First-principles data

Crystal & Space group & Functional & Cell volume per atom [Å3/atom] \\
\hline
Ag2 Br6 Ca1 Ge1 & C2/c, #15 & r2SCAN+rVV10 & 29 \\